When an O atom (bonded to 1 In and 2 Ga; 3.75 Å from the defect) at an O vacancy holding one H (charge -1; as H on metal; the missing O was bonded to 3 In and 1 Ga; nearest metals In at 1.6 Å, In at 1.8 Å, In at 2.2 Å, Zn at 3.5 Å and Ga at 3.6 Å) in amorphous InGaZnO4 is calculated with r²SCAN (remark: not checked against measurements; a learned potential made the glass; metals trap two of the electrons, and in HSE06 such forms are almost never as stable as charge +1; without the cell's charged background, about 0.2 eV higher per unit of positive charge; with the core hole its sign may differ), the O 1s binding energy shift in the initial-state approximation, relative to the O mean in the pristine film is 0.05 eV and the initial-state chemical shift of the O 1s XPS binding energy from the same atom's defect-free value is -0.19 eV.